A neutral vacant oxygen site (Va_O) (site 1 of 8) in monoclinic W₄Zn₃MgO₁₆ (space group P2) (24-atom cell, from the pure elements) was studied in DFT (LDA) (remark: doubtful: it includes the strain energy of another functional's geometry), where its ΔEf equals 6.9 eV. Within DFT-r2SCAN, a neutral vacant manganese site (Va_Mn) in cubic PtFeMnTi (space group F4̄3m) (32-atom cell, from the pure elements) (remark: doubtful: it includes the strain energy of another functional's geometry) is found to have a ΔEf of 2.4 eV.